Within HSEsol, AlLiGeSe4 in I-4, no. 82 is found to have a computed band-gap energy of 2.8 eV.
ordered Mg0.5Zn0.5MoN2 in Pm, no. 6 was studied in HSE06, where its computed band-gap energy equals 1.3 eV.
PdSiS3 in Pmma, no. 51 was studied in HSE06 with spin-orbit coupling, where its computed band-gap energy equals 1.3 eV.
BiCoGaO6 in Pnma, no. 62 was studied in r²SCAN+U+rVV10, where its computed band-gap energy equals 0.2 eV.